First-principles data

According to DFT-r2SCAN, a (100)-oriented antiperovskite Ni₃ZnC surface has an adsorption energy of the undissociated H₂ molecule with the r²SCAN meta-GGA of -0.68 eV. According to DFT-r2SCAN, a (111)-oriented Fe₂AlB₂ MAB phase surface has an adsorption energy of the undissociated H₂ molecule with the r²SCAN meta-GGA of -0.51 eV. According to DFT-r2SCAN, the (114) surface of La3Au4Ge4 (space group Immm) has an adsorption energy of the undissociated H₂ molecule with the r²SCAN meta-GGA of -0.15 eV. According to DFT-r2SCAN, a (107)-oriented La₃Cu₄Ge₄ surface (space group Immm, orthorhombic) has an adsorption energy of the undissociated H₂ molecule with the r²SCAN meta-GGA of -0.12 eV. According to DFT-r2SCAN, a (112)-oriented LaNi₂AsN surface (space group Cmcm, orthorhombic) has an adsorption energy of the undissociated H₂ molecule with the r²SCAN meta-GGA of -0.10 eV. At the DFT-r2SCAN level, the (121) surface of Nd3Cu4Si4 (space group Immm) shows an adsorption energy of the undissociated H₂ molecule with the r²SCAN meta-GGA of -0.16 eV. According to DFT-r2SCAN, a (101̄3)-oriented Ti₄GeN₃ surface (space group P6₃/mmc, hexagonal) has an adsorption energy of the undissociated H₂ molecule with the r²SCAN meta-GGA of -0.49 eV. According to DFT-r2SCAN, a (121)-oriented Tb₃Cu₄Si₄ surface (space group Immm, orthorhombic) has an adsorption energy of the undissociated H₂ molecule with the r²SCAN meta-GGA of -0.20 eV. At the DFT-r2SCAN level, the (011) surface of Sm3Cu4Ge4 (space group Immm) shows an adsorption energy of the undissociated H₂ molecule with the r²SCAN meta-GGA of -0.20 eV.